Within DFT-r2SCAN, CoPd3Pt4 (space group I4/mmm) is found to have a sizes of spin moments (with spin-orbit coupling, Co) of 2.33 μB, a sizes of spin moments (with spin-orbit coupling, Pt) of 0.35 μB and a net spin moment (with spin-orbit coupling) of 4.54 μB per formula unit.